Simulation summary

Within r2SCAN-L, TaNb$_5$Mo$_6$ (Immm, No. 71) (remark: doubtful: it includes the strain energy of another functional's geometry) is found to have a formation energy of -0.14 eV/atom.
SeO$_2$ (Fm-3m, No. 225) was studied in RPA@r2SCAN (remark: doubtful: it includes the strain energy of another functional's geometry), where its energy relative to the P1 structure equals 788.6 meV/atom.